DFT results

Within DFT-PBEsol, Co$_{3}$CuNi intermetallic (space group Cm) is found to have an enthalpy of mixing ΔH$_{mix}$ from the I4/m end members Co$_{4}$Ni and Cu$_{4}$Ni of 69.46 meV per atom, a Voigt-Reuss-Hill Poisson ratio ν$_{VRH}$ of 0.299, a longitudinal sound velocity v$_{l}$ (polycrystalline) of 6.177 km s⁻¹, a transverse wave speed c$_{T}$ in a polycrystalline solid of 3.307 km s⁻¹ and a θ$_{D}$ from the mean sound velocity of 500.8 K.